Relaxed structures from a DFT study of Hf on Si's site near the interface of HfO2 on Si(001)

They can include metastable forms and reference structures, such as a clean host or a free molecule. Learned potentials proposed many of the starting structures, and made any amorphous part.

A periodic cell (H4Hf40O90Si103, charge -2), relaxed in r2SCAN:
237
Lattice="10.8885 0 0 0 10.8885 0 -0.3885 -0.5417 31.6355" pbc="T T T"
O 1.341 9.356 0.128
O 1.194 4.14 0.243
Si 7.623 8.353 0.365
Si 0.163 10.476 0.395
Si 5.341 10.686 0.416
Si 2.406 3.063 0.535
Si 10.869 5.176 0.646
Si 7.445 3.185 0.704
Si 5.832 4.972 0.708
Si 2.387 8.219 0.683
Si 1.233 1.306 1.68
Si 9.322 9.447 1.655
Si 6.531 1.336 1.796
Si 9.304 4.013 1.919
Si 3.984 4.101 1.903
Si 6.688 6.785 1.898
Si 3.922 9.488 1.888
Si 1.126 6.744 1.95
Si 8.009 -0.033 3.037
Si 10.721 2.588 3.149
Si 2.546 0.009 3.182
Si 2.59 5.44 3.224
Si 5.276 8.112 3.239
Si 10.613 8.137 3.195
Si 5.22 2.648 3.266
Si 8.051 5.46 3.291
Si 9.341 1.243 4.507
Si 1.222 4.017 4.5
Si 1.15 9.51 4.525
Si 6.673 9.545 4.492
Si 3.874 1.312 4.631
Si 6.632 4.052 4.571
Si 3.881 6.782 4.614
Si 9.372 6.789 4.664
Si 5.288 -0.05 5.916
Si 10.692 -0.052 5.933
Si 7.997 2.619 5.858
Si 5.239 5.399 5.929
Si 10.791 5.388 5.896
Si 2.509 8.153 5.931
Si 7.981 8.2 5.91
Si 2.524 2.693 5.955
Si 9.471 3.908 7.122
Si 6.522 6.907 7.175
Si 1.176 1.31 7.302
Si 6.637 1.312 7.297
Si 3.898 4.046 7.328
Si 1.197 6.759 7.325
Si 3.887 9.512 7.284
Si 9.345 9.493 7.332
Si 2.546 -0.028 8.631
Hf 8.084 5.469 8.62
Si 7.988 -0.03 8.682
Si 5.241 2.641 8.672
Si 10.731 2.676 8.657
Si 2.561 5.415 8.697
Si 10.731 8.141 8.688
Si 5.225 8.16 8.653
Si 3.868 1.293 10.028
Si 9.354 1.346 10.028
Si 1.226 9.511 10.006
Si 6.604 9.494 10.035
Si 1.186 4.047 10.05
Si 6.547 4.001 10.072
Si 3.933 6.771 10.057
Si 9.51 6.866 10.242
Si -0.138 -0.009 11.341
Si 5.233 -0.036 11.389
Si 2.545 2.674 11.402
Si 8.018 2.735 11.369
Si 5.272 5.396 11.42
Si 2.566 8.143 11.379
Si 7.942 8.128 11.411
Si -0.088 5.404 11.487
Si 9.349 9.526 12.631
Si 6.586 1.419 12.655
Si 1.193 1.319 12.8
Si 3.921 4.031 12.765
Si 9.374 4.06 12.81
Si 6.629 6.722 12.823
Si 1.304 6.756 12.798
Si 3.888 9.486 12.801
Si 7.993 0.067 13.835
Si 10.695 8.143 13.942
Si 5.269 2.69 14.136
Si 2.68 5.405 14.15
Si 5.226 8.08 14.149
Si 2.542 -0.03 14.191
Si -0.12 2.727 14.179
Si 8.004 5.371 14.209
Si 6.685 9.602 15.157
Si 9.236 1.34 15.326
Si 9.483 6.77 15.406
Si 1.113 9.42 15.422
Si 1.317 4.095 15.545
Si 3.963 1.298 15.578
Si 6.594 4.022 15.606
Si 3.947 6.723 15.674
Si 8.126 8.345 16.411
Si 10.328 -0.283 16.537
Si 1.988 7.624 16.648
Si 5.561 -0.013 16.746
Si 0.346 5.879 16.711
Si 7.674 2.301 16.795
Si 2.927 2.971 16.9
Si 5.162 5.2 17.11
O 9.185 9.489 17.207
O 7.013 7.643 17.339
O 6.63 1.113 17.355
O 4.054 4.012 17.622
O 10.602 0.425 18.017
H 8.354 2.859 17.992
O 5.021 9.885 17.977
H 2.166 8.073 18.05
O -0.021 5.437 18.234
O 2.38 2.344 18.325
O 5.765 5.752 18.546
Hf 5.984 8.003 19.007
Hf 9.228 10.233 19.287
Hf 0.989 1.398 19.441
O 7.711 8.994 19.415
O 1.677 10.301 19.547
O 3.915 7.892 19.58
Hf 3.683 9.999 19.691
O 10.576 2.846 19.783
O 8.085 0.9 19.883
O 4.317 1.068 19.937
O 8.579 6.163 19.858
O 5.961 3.016 20.036
Hf 10.117 4.868 19.957
Hf 3.92 3.177 20.146
O 10.111 8.755 20.303
Hf 6.823 4.971 20.422
O 2.473 4.57 20.474
O 8.496 3.782 20.635
O 5.483 9.747 20.634
O 6.514 7.143 20.742
O 10.485 0.385 20.778
Hf 6.241 0.921 20.762
O 4.809 5.075 21.036
O 2.071 1.973 21.065
Hf 3.339 6.628 21.126
Hf 8.377 7.858 21.166
Hf 9.211 2.021 21.364
O 0.345 5.286 21.543
Hf 0.859 9.593 21.469
O 1.518 7.656 21.573
O 2.953 10.077 21.634
O 7.622 9.907 21.894
O 7.317 1.954 22.178
O 4.024 2.906 22.213
Hf 1.67 3.815 22.27
O 4.419 7.675 22.329
O 9.14 6.362 22.423
O 6.896 4.958 22.483
O 5.247 0.503 22.642
O -0.226 2.836 22.554
Hf 3.202 0.89 22.72
Hf 5.697 9.128 22.742
O 3.033 5.446 22.928
O 10.187 8.748 22.855
Hf 0.165 6.776 22.994
Hf 5.012 4.538 23.198
O 7.411 7.97 23.245
O 1.07 -0.234 23.258
O 9.219 0.781 23.406
O 2.043 2.27 23.678
Hf 8.621 9.765 23.713
Hf 7.835 6.016 24.011
Hf 0.211 1.494 24.081
Hf 6.791 1.497 24.086
O 0.867 5.055 24.061
O 1.646 7.743 24.339
O 5.972 3.249 24.375
O 6.669 10.367 24.425
O 3.309 -0.229 24.482
O 5.728 5.998 24.509
O 9.943 6.667 24.84
O 4.966 8.603 24.75
Hf 2.622 6.005 24.947
O 3.665 4.252 25.09
O 8.55 4.428 25.216
Hf 1.663 9.595 25.254
O 0.256 2.876 25.536
O 5.142 1.348 25.608
O 8.849 9.626 25.707
O 0.732 0.418 25.789
O 7.993 1.522 25.769
Hf 10.525 4.822 25.769
O 7.658 7.054 25.836
Hf 4.781 10.287 25.892
Hf 5.682 7.269 26.087
Hf 4.388 3.007 26.406
O 3.671 6.847 26.483
O 1.422 5.681 26.552
Hf 9.418 7.785 26.568
O 0.347 8.733 26.707
O 3.051 9.511 26.778
Hf 7.812 3.289 26.855
O 5.955 4.184 26.89
O 6.225 9.204 27.05
Hf 8.011 -0.137 27.319
O 2.52 2.7 27.343
Hf 0.487 1.837 27.355
O 9.79 3.395 27.357
O 9.901 6.008 27.512
O 4.504 0.323 27.948
O 9.823 0.511 27.858
O 7.107 1.697 28.032
Hf 2.374 6.689 28.13
O 6.125 6.733 28.099
O 8.912 8.911 28.214
O 1.441 0.234 28.543
O 7.84 4.327 28.739
O 3.697 5.281 28.659
Hf -0.067 9.735 28.692
O 4.75 2.949 28.768
Hf 3.122 9.945 28.817
Hf 5.874 4.893 28.883
Hf 10.115 4.64 29.022
O 1.629 8.477 28.985
O 0.545 2.986 29.086
O 6.931 -0.457 29.194
Hf 2.52 3.624 29.161
O 1.225 5.382 29.182
O 4.328 8.387 29.186
Hf 6.323 8.471 29.186
Hf 5.645 1.165 29.293
O 7.456 7.329 30.463
O 10.218 10.258 30.51
O 4.398 -0.084 30.613
O 2.781 2.414 30.729
O 5.359 4.884 30.786
H 7.258 2.308 30.851
O 9.774 5.112 30.906
H 2.656 7.003 31.16
O 6.056 8.985 31.535

A periodic cell (H4Hf40O90Si103, charge -2), relaxed in r2SCAN:
237
Lattice="10.8885 0 0 0 10.8885 0 -0.3885 -0.5417 31.6355" pbc="T T T"
O 1.272 9.292 0.129
O 1.164 4.103 0.272
Si 7.583 8.323 0.384
Si 0.126 10.442 0.406
Si 5.305 10.667 0.427
Si 2.387 3.035 0.554
Si 7.397 3.137 0.728
Si 5.793 4.931 0.721
Si 10.835 5.139 0.665
Si 2.337 8.176 0.693
Si 1.214 1.265 1.679
Si 9.284 9.413 1.673
Si 6.489 1.297 1.838
Si 9.254 3.978 1.93
Si 3.953 4.069 1.944
Si 6.649 6.738 1.912
Si 3.872 9.466 1.877
Si 1.082 6.707 1.974
Si 10.685 2.547 3.128
Si 7.952 10.793 3.072
Si 2.509 -0.027 3.194
Si 5.226 8.081 3.216
Si 10.572 8.104 3.215
Si 5.195 2.624 3.316
Si 2.522 5.385 3.253
Si 8.015 5.428 3.323
Si 9.34 1.176 4.489
Si 1.138 3.963 4.521
Si 1.103 9.481 4.539
Si 6.619 9.458 4.516
Si 3.837 1.273 4.639
Si 6.602 4.033 4.63
Si 3.78 6.808 4.583
Si 9.341 6.759 4.69
Si 5.25 -0.1 5.904
Si 8.081 2.522 5.876
Si 2.47 2.645 5.94
Si 10.71 5.319 5.934
Si 5.101 5.466 5.886
Si 2.434 8.129 5.96
Si 7.906 8.108 5.953
Si 10.641 10.777 5.96
Si 6.612 1.223 7.286
Si 1.118 1.28 7.297
Si 3.809 4.015 7.304
Si 9.326 4.032 7.314
Si 1.121 6.707 7.345
Si 6.612 6.732 7.334
Si 3.863 9.462 7.28
Si 9.288 9.414 7.355
Hf 6.717 4.136 7.523
Si 2.445 -0.132 8.612
Si 10.696 2.678 8.635
Si 5.23 8.111 8.62
Si 7.982 -0.051 8.693
Si 5.164 2.568 8.71
Si 2.542 5.405 8.699
Si 10.51 7.919 8.719
Si 3.78 1.217 10.007
Si 9.351 1.358 10.026
Si 1.158 4.033 10.047
Si 7.367 4.748 9.976
Si 3.959 6.748 10.046
Si 1.094 9.366 9.97
Si 6.589 9.46 10.027
Si 9.13 6.516 10.18
Si -0.13 -0.019 11.316
Si 8.095 2.895 11.298
Si 5.481 5.45 11.314
Si 2.568 8.134 11.348
Si 5.239 -0.024 11.365
Si 2.562 2.69 11.388
Si 7.941 8.102 11.422
Si 10.741 5.405 11.472
Si 6.61 1.526 12.538
Si 4.045 4.066 12.645
Si 9.357 9.525 12.599
Si 1.282 6.77 12.746
Si 1.209 1.324 12.783
Si 3.889 9.495 12.777
Si 9.432 4.036 12.866
Si 6.609 6.784 12.872
Si 7.995 0.13 13.758
Si 10.705 8.16 13.948
Si 5.302 2.72 14.108
Si 2.737 5.419 14.062
Si 2.56 -0.018 14.181
Si -0.065 2.716 14.218
Si 8.02 5.387 14.202
Si 5.221 8.139 14.185
Si 6.71 9.668 15.134
Si 9.249 1.338 15.31
Si 9.488 6.78 15.409
Si 1.136 9.434 15.424
Si 1.39 4.113 15.511
Si 3.991 1.326 15.552
Si 6.619 4.04 15.602
Si 3.946 6.741 15.659
Si 8.135 8.377 16.399
Si 10.341 -0.274 16.543
Si 0.365 5.879 16.696
Si 1.996 7.633 16.656
Si 5.584 0.021 16.751
Si 7.698 2.32 16.794
Si 2.962 2.989 16.9
Si 5.182 5.218 17.109
O 9.199 9.499 17.212
O 6.995 7.702 17.311
O 6.646 1.148 17.37
O 4.086 4.024 17.637
O 10.609 0.443 18.018
H 8.397 2.873 17.984
O 5.033 9.917 17.975
H 2.166 8.057 18.067
O 0.01 5.415 18.215
O 2.396 2.353 18.313
O 5.791 5.78 18.538
Hf 6 8.021 19.01
Hf 9.245 10.245 19.294
Hf 1.009 1.41 19.439
O 7.732 9 19.416
O 1.694 10.313 19.543
O 3.932 7.909 19.581
Hf 3.701 10.016 19.693
O 10.592 2.853 19.785
O 8.099 0.909 19.887
O 4.333 1.086 19.939
Hf 10.137 4.877 19.95
O 8.603 6.175 19.853
O 5.981 3.031 20.042
Hf 3.938 3.194 20.151
O 10.129 8.765 20.308
Hf 6.843 4.985 20.428
O 2.487 4.583 20.476
O 8.516 3.795 20.638
O 5.502 9.761 20.634
O 6.534 7.152 20.742
O 10.503 0.396 20.779
Hf 6.256 0.938 20.765
O 4.824 5.088 21.034
O 2.086 1.986 21.064
Hf 3.355 6.641 21.131
Hf 8.395 7.87 21.173
Hf 9.228 2.033 21.367
O 0.356 5.295 21.542
Hf 0.875 9.603 21.473
O 1.534 7.666 21.578
O 2.968 10.091 21.634
O 7.643 9.908 21.898
O 7.336 1.962 22.183
O 4.037 2.918 22.215
Hf 1.684 3.826 22.273
O 4.438 7.688 22.33
O 9.153 6.371 22.427
O 6.91 4.969 22.485
O 5.261 0.514 22.644
O -0.211 2.844 22.559
Hf 3.216 0.9 22.726
Hf 5.715 9.14 22.748
O 3.047 5.457 22.933
O 10.203 8.756 22.862
Hf 0.177 6.782 23
Hf 5.026 4.547 23.204
O 1.085 -0.223 23.259
O 7.424 7.977 23.253
O 9.234 0.787 23.415
O 2.056 2.28 23.681
Hf 8.636 9.771 23.723
Hf 7.848 6.023 24.02
Hf 0.225 1.503 24.086
Hf 6.805 1.505 24.092
O 0.877 5.06 24.066
O 1.657 7.747 24.344
O 5.988 3.256 24.372
O 6.679 10.373 24.425
O 3.319 -0.222 24.484
O 5.741 6.003 24.515
O 9.951 6.67 24.846
O 4.978 8.609 24.755
Hf 2.631 6.007 24.957
O 3.678 4.256 25.099
O 8.558 4.432 25.227
Hf 1.67 9.598 25.261
O 0.266 2.881 25.544
O 5.15 1.356 25.614
O 8.851 9.626 25.717
O 0.74 0.423 25.793
O 7.997 1.522 25.78
Hf 10.533 4.825 25.778
O 7.667 7.058 25.844
Hf 4.787 10.292 25.898
Hf 5.691 7.273 26.095
Hf 4.388 3.007 26.422
O 3.679 6.853 26.49
O 1.431 5.686 26.561
Hf 9.428 7.786 26.577
O 0.352 8.739 26.709
O 3.055 9.517 26.78
Hf 7.818 3.287 26.867
O 5.96 4.177 26.904
O 6.226 9.202 27.059
Hf 8.015 -0.143 27.335
Hf 0.491 1.837 27.364
O 2.522 2.697 27.354
O 9.797 3.396 27.366
O 9.908 6.008 27.52
O 9.828 0.51 27.866
O 4.51 0.318 27.955
O 7.115 1.69 28.047
Hf 2.389 6.691 28.144
O 6.127 6.728 28.106
O 8.92 8.909 28.223
O 1.443 0.235 28.554
O 7.843 4.322 28.748
O 3.706 5.274 28.66
Hf -0.065 9.734 28.708
O 4.751 2.94 28.775
Hf 3.123 9.949 28.824
Hf 5.878 4.887 28.898
Hf 10.125 4.638 29.032
O 1.629 8.479 28.993
O 0.551 2.985 29.096
O 6.929 -0.47 29.207
Hf 2.526 3.621 29.176
O 1.234 5.381 29.193
O 4.309 8.366 29.179
Hf 6.305 8.461 29.2
Hf 5.652 1.159 29.307
O 7.418 7.302 30.479
O 10.2 10.25 30.519
O 4.388 -0.099 30.612
O 2.774 2.418 30.749
O 5.335 4.844 30.797
H 7.207 2.261 30.871
O 9.763 5.085 30.916
H 2.609 6.956 31.173
O 6.025 8.965 31.549

A periodic cell (H4Hf40O90Si103, charge -3, net moment 1 μB), relaxed in r2SCAN:
237
Lattice="10.8885 0 0 0 10.8885 0 -0.3885 -0.5417 31.6355" pbc="T T T"
O 1.332 9.346 0.112
O 1.195 4.134 0.226
Si 7.615 8.339 0.355
Si 0.158 10.47 0.392
Si 5.325 10.669 0.408
Si 2.404 3.055 0.531
Si 10.867 5.166 0.641
Si 7.437 3.175 0.687
Si 5.828 4.964 0.701
Si 2.376 8.21 0.676
Si 9.313 9.438 1.641
Si 1.231 1.297 1.676
Si 6.522 1.324 1.776
Si 9.3 4 1.907
Si 3.982 4.095 1.896
Si 1.118 6.735 1.944
Si 6.684 6.775 1.891
Si 3.912 9.476 1.885
Si 8.001 -0.041 3.02
Si 10.716 2.578 3.14
Si 2.542 0 3.181
Si 2.587 5.433 3.211
Si 5.271 8.101 3.231
Si 10.605 8.129 3.188
Si 5.216 2.637 3.256
Si 8.048 5.449 3.281
Si 9.334 1.229 4.493
Si 1.22 4.008 4.484
Si 1.144 9.5 4.524
Si 6.672 9.537 4.479
Si 3.872 1.302 4.628
Si 6.628 4.04 4.562
Si 3.875 6.77 4.604
Si 9.369 6.778 4.657
Si 8.002 2.611 5.849
Si 5.289 -0.058 5.915
Si 10.682 -0.061 5.931
Si 5.233 5.394 5.92
Si 10.792 5.371 5.883
Si 2.506 8.14 5.93
Si 7.969 8.188 5.902
Si 2.52 2.686 5.951
Si 9.482 3.889 7.12
Si 6.505 6.91 7.176
Si 1.168 1.304 7.304
Si 6.638 1.311 7.298
Si 3.897 4.038 7.328
Si 1.189 6.745 7.325
Si 3.886 9.502 7.288
Si 9.337 9.475 7.332
Si 2.541 -0.036 8.636
Hf 8.081 5.459 8.573
Si 7.986 -0.039 8.686
Si 5.248 2.646 8.678
Si 10.729 2.673 8.667
Si 2.558 5.405 8.701
Si 10.714 8.115 8.693
Si 5.224 8.151 8.665
Si 3.87 1.292 10.03
Si 9.347 1.344 10.034
Si 1.215 9.493 10.008
Si 6.61 9.479 10.044
Si 1.181 4.044 10.06
Si 6.567 4.013 10.062
Si 3.933 6.758 10.065
Si 9.48 6.834 10.231
Si 5.235 -0.041 11.399
Si 10.745 -0.017 11.352
Si 2.545 2.671 11.415
Si 8.011 2.737 11.382
Si 5.275 5.377 11.436
Si 2.563 8.132 11.391
Si 7.951 8.116 11.429
Si -0.093 5.409 11.503
Si 6.587 1.415 12.67
Si 9.347 9.519 12.65
Si 1.192 1.313 12.812
Si 3.921 4.022 12.787
Si 9.374 4.051 12.826
Si 1.307 6.747 12.82
Si 6.627 6.716 12.839
Si 3.886 9.478 12.812
Si 7.993 0.063 13.847
Si 10.699 8.139 13.952
Si 2.542 -0.035 14.202
Si -0.118 2.724 14.194
Si 5.271 2.681 14.151
Si 2.681 5.397 14.167
Si 8.006 5.365 14.223
Si 5.226 8.071 14.163
Si 6.685 9.599 15.166
Si 9.231 1.339 15.336
Si 9.489 6.766 15.413
Si 1.113 9.416 15.431
Si 3.964 1.292 15.592
Si 6.595 4.013 15.617
Si 1.321 4.092 15.562
Si 3.948 6.712 15.688
Si 8.132 8.341 16.405
Si 10.329 10.603 16.531
Si 5.566 -0.016 16.749
Si 0.352 5.88 16.713
Si 1.991 7.619 16.651
Si 7.672 2.296 16.802
Si 2.934 2.971 16.904
Si 5.167 5.192 17.115
O 9.188 9.487 17.213
O 7.029 7.634 17.347
O 6.629 1.109 17.375
O 4.064 4.002 17.653
O 10.606 0.423 18.018
H 8.351 2.855 18.001
O 5.027 9.877 17.986
H 2.173 8.079 18.05
O -0.023 5.439 18.239
O 2.387 2.347 18.338
O 5.774 5.747 18.553
Hf 5.988 7.999 18.996
Hf 9.229 10.23 19.279
Hf 0.988 1.393 19.433
O 7.71 8.995 19.421
O 3.919 7.889 19.585
O 1.68 10.299 19.551
Hf 3.686 9.993 19.686
O 10.578 2.844 19.786
O 8.086 0.896 19.886
O 4.312 1.067 19.942
O 8.581 6.164 19.864
O 5.957 3.013 20.039
Hf 10.118 4.867 19.954
Hf 3.915 3.175 20.121
O 10.111 8.754 20.304
Hf 6.821 4.973 20.415
O 2.472 4.57 20.472
O 8.493 3.78 20.627
O 5.48 9.752 20.642
O 6.513 7.145 20.742
O 10.486 0.383 20.778
Hf 6.241 0.925 20.759
O 4.808 5.077 21.033
O 2.067 1.97 21.064
Hf 3.341 6.627 21.124
Hf 8.375 7.856 21.164
Hf 9.212 2.021 21.357
O 0.346 5.284 21.543
Hf 0.861 9.594 21.466
O 1.518 7.655 21.572
O 2.954 10.076 21.636
O 7.619 9.905 21.899
O 7.321 1.954 22.175
O 4.016 2.911 22.204
Hf 1.675 3.811 22.264
O 4.419 7.673 22.331
O 9.142 6.361 22.426
O 6.896 4.959 22.479
O 5.25 0.511 22.643
O -0.226 2.834 22.554
Hf 3.206 0.895 22.709
Hf 5.696 9.128 22.739
O 3.033 5.444 22.927
O 10.187 8.746 22.858
Hf 0.167 6.773 22.993
Hf 5.011 4.535 23.19
O 7.409 7.967 23.247
O 1.067 -0.237 23.258
O 9.218 0.778 23.41
O 2.044 2.268 23.677
Hf 8.62 9.761 23.712
Hf 7.835 6.012 24.009
Hf 0.212 1.494 24.077
Hf 6.793 1.495 24.082
O 0.868 5.053 24.062
O 1.65 7.741 24.336
O 5.971 3.244 24.362
O 6.664 10.365 24.425
O 3.311 -0.226 24.476
O 5.728 5.993 24.508
O 4.964 8.601 24.749
O 9.945 6.665 24.841
Hf 2.623 6.002 24.948
O 3.667 4.249 25.092
O 8.552 4.425 25.217
Hf 1.664 9.595 25.247
O 0.257 2.875 25.533
O 5.144 1.349 25.611
O 8.84 9.623 25.707
O 0.733 0.42 25.786
O 7.991 1.518 25.77
Hf 10.528 4.823 25.77
O 7.66 7.052 25.834
Hf 4.778 10.286 25.89
Hf 5.684 7.268 26.083
Hf 4.388 3.004 26.409
O 3.674 6.846 26.48
O 1.426 5.684 26.555
Hf 9.42 7.784 26.566
O 0.343 8.737 26.693
O 3.046 9.513 26.771
Hf 7.816 3.281 26.857
O 5.961 4.175 26.887
O 6.22 9.198 27.051
Hf 8.008 -0.144 27.323
O 2.52 2.695 27.343
Hf 0.487 1.835 27.351
O 9.794 3.395 27.355
O 9.903 6.008 27.511
O 4.504 0.315 27.948
O 9.821 0.512 27.853
O 7.108 1.689 28.037
Hf 2.393 6.693 28.136
O 6.125 6.726 28.094
O 8.917 8.911 28.212
O 1.44 0.234 28.537
O 3.705 5.268 28.648
O 7.844 4.322 28.736
Hf -0.069 9.736 28.692
O 4.754 2.94 28.764
Hf 3.117 9.946 28.818
Hf 5.879 4.886 28.881
Hf 10.125 4.641 29.021
O 1.618 8.478 28.977
O 0.548 2.985 29.082
O 6.925 -0.469 29.194
Hf 2.522 3.619 29.162
O 1.234 5.382 29.18
O 4.295 8.351 29.155
Hf 6.298 8.462 29.189
Hf 5.647 1.158 29.301
O 7.444 7.317 30.448
O 10.217 10.263 30.504
O 4.38 -0.117 30.591
O 2.782 2.402 30.722
H 7.245 2.301 30.829
O 5.354 4.883 30.778
O 9.775 5.11 30.898
H 2.648 7 31.15
O 6.035 8.963 31.512

A periodic cell (H4Hf40O90Si103, charge -2), relaxed in r2SCAN:
237
Lattice="10.8885 0 0 0 10.8885 0 -0.3885 -0.5417 31.6355" pbc="T T T"
O 1.295 9.365 0.138
O 1.163 4.161 0.233
Si 7.598 8.377 0.377
Si 0.134 10.506 0.402
Si 5.302 10.692 0.421
Si 2.378 3.093 0.543
Si 7.401 3.19 0.719
Si 5.793 4.989 0.725
Si 10.845 5.2 0.653
Si 2.347 8.234 0.697
Si 1.207 1.332 1.687
Si 9.282 9.508 1.661
Si 6.486 1.341 1.808
Si 9.276 4.023 1.913
Si 3.928 4.137 1.926
Si 6.66 6.804 1.905
Si 3.884 9.504 1.898
Si 1.1 6.76 1.976
Si 7.977 0.007 3.086
Si 2.518 0.032 3.197
Si 10.692 2.608 3.156
Si 5.249 8.135 3.25
Si 10.581 8.186 3.177
Si 5.169 2.666 3.258
Si 2.536 5.449 3.287
Si 8.026 5.475 3.294
Si 1.113 9.534 4.535
Si 6.643 9.546 4.522
Si 3.849 1.334 4.647
Si 9.306 1.344 4.575
Si 1.117 4.031 4.584
Si 6.552 4.092 4.555
Si 3.869 6.81 4.635
Si 9.317 6.872 4.636
Si 5.271 -0.035 5.922
Si 10.668 -0.018 5.949
Si 7.863 2.725 5.918
Si 10.683 5.543 5.943
Si 2.494 8.18 5.927
Si 2.5 2.707 5.981
Si 5.26 5.465 5.966
Si 7.906 8.17 5.954
Si 10.164 3.232 6.453
Si 6.601 1.316 7.325
Si 1.123 1.356 7.338
Si 3.925 4.043 7.321
Si 1.196 6.801 7.342
Si 3.93 9.47 7.284
Si 9.344 9.466 7.316
Si 6.769 6.651 7.356
Hf 8.69 4.797 7.932
Si 2.565 -0.043 8.629
Si 5.32 8.059 8.601
Si 7.998 -0.045 8.677
Si 5.299 2.7 8.719
Si 2.564 5.405 8.686
Si 10.684 8.098 8.722
Si 10.668 2.737 8.779
Si 6.829 4.153 9.821
Si 9.295 6.576 9.912
Si 3.901 1.304 10.011
Si 3.968 6.759 10.028
Si 6.612 9.445 10.009
Si 1.222 9.482 9.99
Si 9.352 1.312 10.068
Si 1.212 4.048 10.088
Si 7.987 2.75 11.325
Si 5.387 5.347 11.296
Si 7.986 8.006 11.291
Si 5.248 -0.059 11.373
Si -0.114 -0.045 11.354
Si 2.581 2.659 11.41
Si 10.737 5.436 11.403
Si 2.581 8.128 11.36
Si 6.606 1.399 12.63
Si 9.368 9.423 12.56
Si 4.009 4.017 12.702
Si 1.277 6.744 12.738
Si 1.212 1.307 12.794
Si 9.386 4.038 12.767
Si 6.644 6.699 12.768
Si 3.903 9.464 12.784
Si 8.016 -0.004 13.785
Si 10.714 8.119 13.96
Si 5.301 2.67 14.14
Si 2.7 5.385 14.085
Si 5.249 8.05 14.123
Si 2.563 -0.049 14.193
Si -0.108 2.712 14.159
Si 8.018 5.347 14.186
Si 6.708 9.562 15.145
Si 9.262 1.286 15.28
Si 9.492 6.735 15.409
Si 1.141 9.4 15.431
Si 1.346 4.072 15.51
Si 3.983 1.284 15.575
Si 6.628 3.998 15.61
Si 3.957 6.699 15.64
Si 8.145 8.319 16.427
Si 10.35 10.585 16.552
Si 5.583 -0.04 16.744
Si 0.366 5.846 16.711
Si 2.011 7.596 16.655
Si 7.714 2.26 16.776
Si 2.941 2.952 16.899
Si 5.177 5.182 17.109
O 9.201 9.472 17.213
O 6.67 1.074 17.339
O 7.021 7.632 17.349
O 4.063 3.999 17.613
O 10.6 0.424 18.022
H 8.423 2.789 17.97
O 5.035 9.872 17.978
H 2.18 8.025 18.063
O 0.011 5.411 18.236
O 2.376 2.334 18.316
O 5.763 5.745 18.545
Hf 5.988 7.998 19.016
Hf 9.231 10.234 19.298
Hf 0.997 1.398 19.45
O 7.715 8.994 19.418
O 1.685 10.3 19.546
O 3.921 7.892 19.586
Hf 3.692 10.002 19.7
O 10.581 2.843 19.789
O 8.09 0.902 19.891
O 4.331 1.069 19.931
O 8.593 6.162 19.858
O 5.972 3.017 20.044
Hf 10.127 4.866 19.964
Hf 3.932 3.178 20.168
O 10.115 8.755 20.311
Hf 6.832 4.968 20.435
O 2.481 4.571 20.48
O 8.506 3.782 20.645
O 5.49 9.745 20.641
O 6.523 7.136 20.744
O 10.492 0.384 20.783
Hf 6.249 0.917 20.775
O 4.817 5.075 21.046
O 2.082 1.975 21.068
Hf 3.346 6.63 21.137
Hf 8.382 7.859 21.174
Hf 9.217 2.02 21.376
O 0.352 5.29 21.549
Hf 0.867 9.596 21.477
O 1.526 7.659 21.578
O 2.96 10.08 21.637
O 7.629 9.911 21.897
O 7.323 1.953 22.189
O 4.032 2.907 22.224
Hf 1.677 3.821 22.281
O 4.43 7.677 22.336
O 9.147 6.368 22.428
O 6.905 4.96 22.492
O 5.248 0.502 22.647
O -0.218 2.841 22.558
Hf 3.203 0.889 22.734
Hf 5.703 9.134 22.757
O 3.038 5.45 22.936
O 10.198 8.756 22.865
Hf 0.172 6.78 23.004
Hf 5.018 4.546 23.212
O 7.418 7.976 23.248
O 1.082 -0.22 23.256
O 9.232 0.783 23.408
O 2.049 2.278 23.686
Hf 8.627 9.771 23.721
Hf 7.843 6.021 24.023
Hf 0.217 1.502 24.09
Hf 6.793 1.503 24.101
O 0.871 5.06 24.069
O 1.653 7.749 24.342
O 5.974 3.254 24.384
O 6.676 10.372 24.427
O 3.314 -0.226 24.488
O 5.739 6.004 24.517
O 9.947 6.675 24.847
O 4.973 8.609 24.759
Hf 2.625 6.012 24.962
O 3.673 4.262 25.1
O 8.554 4.437 25.228
Hf 1.663 9.598 25.266
O 0.259 2.886 25.542
O 5.144 1.352 25.616
O 8.849 9.634 25.714
O 0.736 0.427 25.793
O 7.997 1.53 25.776
Hf 10.531 4.832 25.783
O 7.665 7.065 25.842
Hf 4.778 10.291 25.907
Hf 5.69 7.275 26.1
Hf 4.394 3.013 26.418
O 3.678 6.859 26.488
O 1.428 5.697 26.565
Hf 9.425 7.795 26.579
O 0.349 8.743 26.705
O 3.046 9.52 26.784
Hf 7.819 3.295 26.872
O 5.961 4.188 26.901
O 6.222 9.206 27.061
Hf 8.013 -0.134 27.333
O 2.524 2.708 27.349
Hf 0.491 1.849 27.363
O 9.797 3.411 27.366
O 9.904 6.019 27.522
O 9.823 0.526 27.859
O 4.505 0.324 27.956
O 7.105 1.697 28.04
Hf 2.397 6.711 28.149
O 6.131 6.737 28.11
O 8.921 8.925 28.22
O 1.441 0.249 28.545
O 3.708 5.285 28.658
Hf -0.069 9.751 28.708
O 4.752 2.951 28.776
O 7.843 4.329 28.751
Hf 3.115 9.96 28.833
Hf 5.878 4.896 28.898
Hf 10.13 4.657 29.036
O 1.616 8.495 28.996
O 0.551 3 29.09
O 6.924 -0.459 29.204
Hf 2.525 3.636 29.169
O 1.238 5.398 29.19
O 4.29 8.361 29.163
Hf 6.292 8.475 29.203
Hf 5.647 1.168 29.306
O 7.44 7.351 30.475
O 10.212 10.298 30.509
O 4.368 -0.095 30.599
O 2.772 2.436 30.744
O 5.343 4.889 30.796
H 7.213 2.323 30.859
O 9.765 5.151 30.907
H 2.619 7.021 31.172
O 6.01 8.986 31.531
